DFT results

short-circuited RuO2(110)/P4mm-BaTiO3(001)/RuO2(110) heterostructure with O-terminated RuO2 at both interfaces, 11 cation planes thick, ending in BaO, rutile RuO2 strained to fit the film, single domain, at the interface that the polarization points toward by r²SCAN+rVV10 (remark: not checked against measurements; an interface reacted) → N_contacts/A for O(film)–Ru(electrode) 1.3 per nm², minimum O(film)–Ru(electrode) interatomic distance d_min 1.93 Å, average length of interfacial contacts between O atoms of the film and Ru atoms of the electrode 1.93 Å, N_contacts/A for Ba(film)–O(electrode) 11.4 per nm², minimum Ba(film)–O(electrode) interatomic distance d_min 2.57 Å, average length of interfacial contacts between Ba atoms of the film and O atoms of the electrode 2.85 Å
gas-phase reaction BMe2(CH2tBu) → BMe2 + CH2tBu by CCSD(T)//PBE0-D3(BJ) (remark: not checked against measurements) → enthalpy of bond dissociation at 298 K 414.3 kJ mol⁻¹
TiSi2 (Fddd, #70), O_i, most stable position, O coordination: 2 Si + 1 Ti, O precursor: H2O, by-product: H2 by DFT (r2SCAN) (remark: not checked against measurements) → solution energy E_sol excluding zero-point energy 1.43 eV, dissolution energy including zero-point vibrational energy 1.21 eV
gaseous Rh(allyl)3, name: tris(allyl)rhodium by ωB97X-D3(BJ) → Hirshfeld atomic charge of Rh 0.39 e, least positive Hirshfeld charge on one allyl ligand -0.14 e, most positive Hirshfeld charge on one allyl ligand -0.11 e
AlN(0001) with 3/4 ML NH2 and 1/4 ML NH3 on the top-layer Al atoms, reaction N-H* + MoO2Cl2 → N-MoO2Cl* + HCl, lateral cell area 1.00 nm², under 10 Pa of gas by transition-state theory on rev-vdW-DF2//r²SCAN+rVV10 (remark: this method missed its lab check on sticking probabilities; a higher saddle may lie on the way; a lower path may exist; other bonds change too; the polar slab has an unscreened field; the saddle may be that of another motion) → log10 of the reaction probability at 250 °C -7.1
α-cristobalite SiO2(101) with 4.9 single silanols per nm², band of the antisymmetric N-C stretch of CH3 bonded to N (mixed with the rock of CH3 bonded to N; the higher in wavenumber of 2 such; one mode per cell) at the reacting site after the step O-H* + HfCp(NMe2)3 → O-Hf(C5H5)(NMe2)2* + HNMe2, 1.6 nm² cell by rev-vdW-DF2 (remark: not checked against measurements; the product may have lower forms) → infrared intensity per cell for polarization perpendicular to the surface 11 km/mol
pristine surface of amorphous InGaZnO4, surface In atom (bonded to 4 O, and to Cl of the adsorbate; 1.1 Å below the adsorbate-free surface's top heavy atom) beside intact adsorbed GaCl3, adsorbed at an areal density of 0.86/nm² by PBEsol ΔSCF on r²SCAN+rVV10 geometries (remark: its lab check passed, but had no case like this; one small patch, and a learned potential made the glass; partly dissociated, with a bond stretched by over 18%; its calibration, in a metal, may not carry over) → indium 3d5/2 ionisation energy referred to the adsorbate-free surface's vacuum level after calibration against a single measured line 450.32 eV
gas-phase dissociative ionization e⁻ + MoMeCl3 → MoMeCl2⁺ + Cl + 2 e⁻ by B2GP-PLYP-D3(BJ)//ωB97X-D3(BJ) (remark: not checked against measurements) → thermodynamic energy threshold E_thr at 0 K 12.13 eV
clean RuAl(110), N atom (bonded to 2 Ru and Al of the surface) of reacted NO (split into N (on Al and Ru) and O (on Al and Ru)), adsorbed at an areal density of 1.00/nm² by RPBE ΔSCF on r²SCAN+rVV10 geometries (remark: its lab check passed, but had no case like this; other products may be lower) → N 1s core-level binding energy (CLBE, Fermi-level reference, aligned to one measured peak) 396.97 eV
amorphous In-Zn oxide (In:Zn = 1:3), O atom (bonded to 1 In and 3 Zn at 1.90 to 2.22 Å), defect-free, quenched sample 2 by HSE06 on r²SCAN geometries (remark: such values missed their lab check; a learned potential made the glass) → NQCC C_Q for ¹⁷O 3.47 MHz
amorphous indium gallium zinc oxide with an atomic ratio of In:Ga:Zn = 4:2:3, Zn atom (bonded to 4 O at 1.90 to 2.09 Å), defect-free quenched configuration #5 by DFT (r2SCAN) (remark: such values missed their lab check; a learned potential made the glass) → zinc-67 quadrupolar coupling C_Q -32.4 MHz, EFG tensor asymmetry 0.66
amorphous In-Ga-Zn oxide (In:Ga:Zn = 1:1:2), H atom (neighbours Zn at 1.67 Å (which has 4 O), Zn at 1.71 Å (4 O); nearest O at 2.35 and 2.45 Å) at interstitial H (charge 0; as H on metal; nearest metals Zn at 1.7 Å, Zn at 1.7 Å, Ga at 2.7 Å, Zn at 3.1 Å and In at 3.2 Å) by DFT (r2SCAN) (remark: a learned potential made the glass; the structure isn't a minimum in HSE06; this form is never the stable one in HSE06) → A_iso(¹H) 560 MHz, ¹H hyperfine coupling tensor principal component (smallest in magnitude) 559 MHz, ¹H HFCC (intermediate-magnitude principal component) 560 MHz, ¹H hyperfine coupling tensor principal component (largest in magnitude) 562 MHz